| Compound | System | Functional | Remark | Result |
|---|---|---|---|---|
| amorphous SiO2 with 4.1 OH per nm² | reaction C6H15OSi* + H* → C6H16OSi at a full inhibitor layer of (tert-butyl)(dimethylamino)dimethylsilane (bound by SiMe2(tBu)(NMe2) + H* → SiC6H15* + C2H7N; 2.1 per nm²), 1.45 nm² cell | transition-state theory on r2SCAN+rVV10 | this method missed its lab check on layers' densities and losses; one patch of a glass that a learned potential made; the adsorbed product is no minimum; the loss may only thin the layer; the products lie above the transition state; the slab has a lower form | log10(net TOF / s⁻¹) at 150 °C, without competing reactions -8.5; log10(net TOF / s⁻¹) at 250 °C, without competing reactions -3.1; log10(net TOF / s⁻¹) at 350 °C, without competing reactions 0.6; log10(net TOF / s⁻¹) at 450 °C, without competing reactions 3.1 |
| Si(100)-(2×1), with one H on each dimer atom | reaction Si-H* + HfCp2Me2 → Si-Hf(C5H5)2Me* + CH4 (HfCp2Me2 = bis(cyclopentadienyl)dimethylhafnium), 1.18 nm² cell, gas at 10 Pa | transition-state theory on r2SCAN+rVV10 | this method missed its lab check on sticking probabilities | log10(net TOF / s⁻¹) at 150 °C, without competing reactions -8.5; log10(net TOF / s⁻¹) at 250 °C, without competing reactions -7.3; log10(net TOF / s⁻¹) at 350 °C, without competing reactions -6.5; log10(net TOF / s⁻¹) at 450 °C, without competing reactions -5.9 |
| clean (110) facet of W | reaction [C7H7N]H* + HfCl4 → [C7H7N]HfCl3* + HCl at a full inhibitor layer of p-toluidine (bound by toluidine → C7H8N* + ½ H2; 2.0 per nm²), 1.48 nm² slab cell, gas phase at 10 Pa | transition-state theory on r2SCAN+rVV10 | not checked against measurements; with estimated vibrations | log10(net TOF / s⁻¹) at 150 °C, without competing reactions -9.1; log10(net TOF / s⁻¹) at 250 °C, without competing reactions -6.2; log10(net TOF / s⁻¹) at 350 °C, without competing reactions -5.4 |
| clean (0001) facet of Ru | reaction Hf(NMe2)4 → C8H23HfN4* + H* (by C-H scission; Hf(NMe2)4 = tetrakis(dimethylamido)hafnium) at a full inhibitor layer of benzenethiol (bound by PhSH → C6H5* + S* + ½ H2; 1.9 per nm²), less one molecule per cell,, 1.57 nm² slab cell, gas phase at 10 Pa | transition-state theory on r2SCAN+rVV10 | not checked against measurements; assumes that the H is carried off; with estimated vibrations | log10(net TOF / s⁻¹) at 150 °C, without competing reactions 4.1; log10(net TOF / s⁻¹) at 250 °C, without competing reactions 4.1; log10(net TOF / s⁻¹) at 350 °C, without competing reactions 4.0 |
| clean TiN (100) facet | reaction SiMe3(NEt2) → C7H18NSi* + H* (by C-H scission, with the H going to the surface's N; SiMe3(NEt2) = (diethylamino)trimethylsilane), 1.16 nm² slab cell, gas phase at 10 Pa | transition-state theory on optB88-vdW//r2SCAN+rVV10 | r2SCAN+rVV10 missed its lab check on sticking probabilities; the product can fall back, so it assumes a further step that takes 1 s; with estimated vibrations | log10(net TOF / s⁻¹) at 150 °C, without competing reactions -14.9; log10(net TOF / s⁻¹) at 250 °C, without competing reactions -14.9; log10(net TOF / s⁻¹) at 350 °C, without competing reactions -14.8; log10(net TOF / s⁻¹) at 450 °C, without competing reactions -14.7 |
| clean (110) facet of Mo | reaction MoOCl4 → MoOCl3* + Cl* at a full inhibitor layer of ethanol (bound by EtOH → C2H5O* + ½ H2; 5.9 per nm²), less one molecule per cell,, 1.54 nm² slab cell, gas phase at 10 Pa | transition-state theory on rev-vdW-DF2//r2SCAN+rVV10 | not checked against measurements; an upper limit; other bonds change too; the adsorbed precursor is ionized, so this holds only at about one per cell; the inhibitors move aside, over an unknown barrier; the reference layer relaxed to a lower form; with estimated vibrations | log10(net TOF / s⁻¹) at 250 °C, without competing reactions 4.2; log10(net TOF / s⁻¹) at 400 °C, without competing reactions 4.1; log10(net TOF / s⁻¹) at 550 °C, without competing reactions 4.1 |
| amorphous Al2O3 surface bearing 7.2 OH groups per nm² | reaction C3H7Cl2Si* + H2 → C3H8Cl2Si + H* at a full inhibitor layer of trichloro(propyl)silane (bound by Si(nPr)Cl3 + H* → SiC3H7Cl2* + HCl; 2.7 per nm²), 1.11 nm² slab cell, gas phase at 10 Pa | transition-state theory on optB88-vdW//r2SCAN+rVV10 | r2SCAN+rVV10 missed its lab check on layers' densities and losses; a higher saddle may lie on the way; one patch of a glass that a learned potential made; other bonds change too; the loss may only thin the layer; the slab has a lower form | log10(net TOF / s⁻¹) at 150 °C, without competing reactions -22.6; log10(net TOF / s⁻¹) at 250 °C, without competing reactions -17.8; log10(net TOF / s⁻¹) at 350 °C, without competing reactions -14.6; log10(net TOF / s⁻¹) at 450 °C, without competing reactions -12.2 |
| a-Si3N4 with an areal density of 4.3 per nm² for NH2 and 4.3 per nm² for NH | reaction NH2* + HexSH → C6H13S* + NH3 (HexSH = hexanethiol), 1.16 nm² slab cell, gas phase at 10 Pa | transition-state theory on ωB97M-V//r2SCAN+rVV10 | r2SCAN+rVV10 missed its lab check on sticking probabilities; a higher saddle may lie on the way; its edge-sharing tetrahedra may be unusually reactive; one patch of a glass that a learned potential made; the slab has a lower form | log10(net TOF / s⁻¹) at 150 °C, without competing reactions -5.2; log10(net TOF / s⁻¹) at 250 °C, without competing reactions -4.6; log10(net TOF / s⁻¹) at 350 °C, without competing reactions -4.2; log10(net TOF / s⁻¹) at 450 °C, without competing reactions -3.9 |